Formula  System  Method  Remark  TS energy vs. gas-phase reactant [eV]
dissociation of adsorbed N2H4 into adsorbed NH2NH and H on Ru(0001) with 1.3 preadsorbed ethylbenzene molecules per nm²  1.59 nm² cell, PhEt: ethylbenzene  RPBE//rev-vdW-DF2  any barrier to entering the layer is left out  0.70
decomposition SiF3CH3* → SiF2CH3* + F* over Ni-terminated δ-Ni2Si(100), indexed with b < a < c  -  RPBE//rev-vdW-DF2  the saddle is mainly another motion than the bond's breaking  1.39
*Si(CH3)3(OC(CH3)(CHC(CH3)(O))) → *acac + *Si(CH3)3 step on iridium (111)  acac: acetylacetonate  RPBE//rev-vdW-DF2  -  1.66
loss of one H from SiH3OC(CF3)(CHC(CF3)(O))* to form SiH2OC(CF3)(CHC(CF3)(O))* and H* on copper (111)  -  RPBE//rev-vdW-DF2  it probably has a faster way to split  1.55